Task: estimate the HSE result for CoNiZn2 (#123).
Answer: D(E) averaged from about 0.2 eV below to about 0.2 eV above EF 0.254 states/eV per atom, degree of spin polarisation around EF -17.29 %, C11 80.06 GPa, C12 33.37 GPa, C13 144.1 GPa and C33 144.6 GPa

Q: What does OFR2 give for Fe2C (I4/mcm)?
A: The D(E) averaged from about 0.2 eV below to about 0.2 eV above EF is 0.647 states/eV per atom, the degree of spin polarisation around EF is -45.82 % and the maximum spin magnetic moment on a single atom is 2.036 Bohr magnetons.

Q: What does DFT-LDA give for Ga3AlN3P (#156)?
A: The D(E) averaged from about 0.2 eV below to about 0.2 eV above EF is 0.059 states/eV per atom.

Task: estimate the GGA-PBEsol result for TiV2Ga3 (#65) (uniaxial [010] strain of +2.4%, laterally clamped).
Answer: D(E) averaged from about 0.2 eV below to about 0.2 eV above EF 0.551 states/eV per atom, energy difference ΔE with respect to the unstrained lattice 4.932 meV/atom and uniaxial stress σ (positive in tension) 4.642 GPa

Task: estimate the GGA-PBEsol result for RbMoTeO6 (#149) (uniaxial [0001] strain of +1%, laterally clamped).
Answer: D(E) averaged from about 0.2 eV below to about 0.2 eV above EF 0.194 states/eV per atom, energy difference ΔE with respect to the unstrained lattice 0.175 meV/atom and uniaxial stress σ (positive in tension) 0.319 GPa

Q: What does HISS give for Ca4PtPd (#12)?
A: The D(E) averaged from about 0.2 eV below to about 0.2 eV above EF is 0.405 states/eV per atom.

Q: What does GGA-PBEsol give for Sc6Sn2C (#225)?
A: The D(E) averaged from about 0.2 eV below to about 0.2 eV above EF is 1.014 states/eV per atom, the G_VRH is 50.49 GPa, the Hill-averaged Young's modulus is 125.7 GPa, the C11 is 130.3 GPa, the C12 is 57.73 GPa and the C44 is 62.98 GPa.

Q: What does GGA-PBEsol give for Au2ScF5 (#71) (pressurized to 6 GPa)?
A: The D(E) averaged from about 0.2 eV below to about 0.2 eV above EF is 0.379 states/eV per atom.

Task: estimate the WC result for VH (Cccm).
Answer: D(E) averaged from about 0.2 eV below to about 0.2 eV above EF 0.344 states/eV per atom and avg. Fermi velocity vF 4.132 10⁵ m/s

Task: estimate the HSE result for LuTiSi (#129) (with the lattice vectors of LuTiGe).
Answer: D(E) averaged from about 0.2 eV below to about 0.2 eV above EF 0.643 states/eV per atom

Q: What does r²SCAN give for BaCaZn2Ge2 (P-3m1)?
A: The D(E) averaged from about 0.2 eV below to about 0.2 eV above EF is 0.170 states/eV per atom.

Q: What does rev-vdW-DF2 give for YScAu2Ge2 (#156) (remark: doubtful: the average over energy may be far from the value at the Fermi level itself, and can even change the other way)?
A: The D(E) averaged from about 0.2 eV below to about 0.2 eV above EF is 0.292 states/eV per atom.

Q: What does AM05 give for Co2PdPt5 (I4/mmm) (+2.4% uniaxial strain along [001], other dimensions held)?
A: The D(E) averaged from about 0.2 eV below to about 0.2 eV above EF is 1.529 states/eV per atom, the degree of spin polarisation around EF is -50.89 % and the maximum spin magnetic moment on a single atom is 2.002 Bohr magnetons.

Q: What does r²SCAN give for CuY3N (#221)?
A: The D(E) averaged from about 0.2 eV below to about 0.2 eV above EF is 1.276 states/eV per atom, the G_VRH is 35.67 GPa, the Hill-averaged Young's modulus is 94.20 GPa, the C11 is 130.3 GPa, the C12 is 66.11 GPa and the C44 is 38.26 GPa.

Q: What does r²SCAN give for Nb2Ni (#140)?
A: The D(E) averaged from about 0.2 eV below to about 0.2 eV above EF is 1.095 states/eV per atom, the intraband plasma frequency ωp (isotropic average) is 3.926 eV, the free-carrier plasma energy in the ab plane is 3.683 eV, the Drude plasma energy ħω_p along the c axis is 4.372 eV, the product of resistivity and electron mean free path, averaged over directions is 9.386 10⁻¹⁶ Ω m² and the (ρλ)_ab is 10.36 10⁻¹⁶ Ω m².

Task: estimate the SCAN result for CdScAu2Si2 (#187).
Answer: D(E) averaged from about 0.2 eV below to about 0.2 eV above EF 0.307 states/eV per atom

Q: What does M11-L give for TaAu3 (#194)?
A: The D(E) averaged from about 0.2 eV below to about 0.2 eV above EF is 0.853 states/eV per atom.

Q: What does GGA-PBEsol give for InMnP (#129)?
A: The D(E) averaged from about 0.2 eV below to about 0.2 eV above EF is 0.875 states/eV per atom.

Q: What does MS0 give for YPt2Ga3 (#191)?
A: The D(E) averaged from about 0.2 eV below to about 0.2 eV above EF is 0.346 states/eV per atom.

Task: estimate the WC result for Ti3InN (#47) (with the lattice vectors of Zr3InN).
Answer: D(E) averaged from about 0.2 eV below to about 0.2 eV above EF 0.882 states/eV per atom

Q: What does r2SCAN+D3(BJ)-ATM give for MoSi2-type Au2Al (#139) (uniaxial [110] strain of +1.6%, laterally clamped)?
A: The D(E) averaged from about 0.2 eV below to about 0.2 eV above EF is 0.229 states/eV per atom, the avg. Fermi velocity vF is 12.21 10⁵ m/s, the energy difference ΔE with respect to the unstrained lattice is 2.540 meV/atom and the uniaxial stress σ (positive in tension) is 3.012 GPa.

Task: estimate the HSE result for B1 titanium carbide (uniaxial strain ε = -0.75% along [001]).
Answer: D(E) averaged from about 0.2 eV below to about 0.2 eV above EF 0.096 states/eV per atom, energy difference ΔE with respect to the unstrained lattice 0.850 meV/atom and uniaxial stress σ (positive in tension) -3.815 GPa

Q: What does LDA (VWN) give for 1T-manganese diselenide (#164)?
A: The D(E) averaged from about 0.2 eV below to about 0.2 eV above EF is 0.638 states/eV per atom, the avg. Fermi velocity vF is 2.502 10⁵ m/s, the degree of spin polarisation around EF is -31.07 % and the maximum spin magnetic moment on a single atom is 2.676 Bohr magnetons.
When MnSe2 (cubic, Pa-3) is measured, the ordered moment is 5 μB (for Mn, 4.2 K).

Q: What does optB88-vdW give for HfW2C2 (#166)?
A: The D(E) averaged from about 0.2 eV below to about 0.2 eV above EF is 0.440 states/eV per atom.

Task: estimate the optPBE-vdW result for Ti3Ir2NiAl3 (#189).
Answer: D(E) averaged from about 0.2 eV below to about 0.2 eV above EF 0.359 states/eV per atom

Q: What does GGA-PBEsol give for Ti4SiCN2 (Pmm2) (on the lattice of Mo4SiCN2)?
A: The D(E) averaged from about 0.2 eV below to about 0.2 eV above EF is 0.549 states/eV per atom.

Q: What does WC give for Cu4TeSe5 (#87)?
A: The D(E) averaged from about 0.2 eV below to about 0.2 eV above EF is 0.481 states/eV per atom.

Q: What does HSE give for Mn2CoZn (#99) (pressurized to 5 GPa) (remark: doubtful: it relaxed to a cell whose proportions differ from the given one's by over 8%)?
A: The D(E) averaged from about 0.2 eV below to about 0.2 eV above EF is 0.323 states/eV per atom, the degree of spin polarisation around EF is -18.35 % and the maximum spin magnetic moment on a single atom is 4.338 Bohr magnetons.

Q: What does GGA-PBEsol give for Nb4Mn (#87)?
A: The D(E) averaged from about 0.2 eV below to about 0.2 eV above EF is 0.881 states/eV per atom.

Task: estimate the GGA-PBEsol result for Zr4B2SnGe (#187) (with the lattice vectors of Nb4B2SnGe).
Answer: D(E) averaged from about 0.2 eV below to about 0.2 eV above EF 0.463 states/eV per atom

Q: What does r2SCAN-L give for CaZn2In (Fm-3m)?
A: The D(E) averaged from about 0.2 eV below to about 0.2 eV above EF is 0.331 states/eV per atom.

Task: estimate the r²SCAN result for Mg2La2Ag3AuAl2 (#5).
Answer: D(E) averaged from about 0.2 eV below to about 0.2 eV above EF 0.719 states/eV per atom